DFT results

1. the first transition state in the aqueous cleavage of the Ge-Ge bond of Ge(OH)3-GeH3 (a cluster model of germanium) by HF2⁻ with NH4⁺, 3 further explicit waters, etchant at 1 mol/L, its parts already together, associative path; at this point: Ge-F forms and H transfer: ωB97M-V/SMD//B3LYP-D4 Ge-Ge Wiberg bond order (bond to the leaving group) 0.91, intrinsic atomic orbital charge on the central Ge 1.35 e, intrinsic atomic orbital charge on the leaving Ge 0.27 e, Ge-F Wiberg bond order (forming bond) 0.09
2. transition state in the aqueous oxidation of the Ge-Ge bond of GeH3-GeH3 (a cluster model of germanium) by H2O2 with HF, 3 further explicit waters, etchant at 1 mol/L, its parts already together, one-step oxidation; at this point: 2 Ge-O bonds form, Ge-Ge breaks, O-O breaks and H transfer: ωB97M-V/SMD//B3LYP-D4 (remark: probably too high, as this functional overestimates saddles with a long O-O bond) Ge-Ge Wiberg bond order (bond to the leaving group) 0.68, intrinsic atomic orbital charge on the central Ge 0.38 e, intrinsic atomic orbital charge on the leaving Ge 0.39 e, Ge-O Wiberg bond order (forming bond) 0.24
3. first intermediate in the aqueous cleavage of the Ge-Ge bond of Ge(GeH3)(OH)2-GeH3 (a cluster model of germanium) by water, 4 further explicit waters, in pure water, associative path; at this point: adduct: ωB97M-V/SMD//B3LYP-D4 Ge-Ge Wiberg bond order (bond to the leaving group) 0.92, intrinsic atomic orbital charge on the central Ge 0.93 e, intrinsic atomic orbital charge on the leaving Ge 0.23 e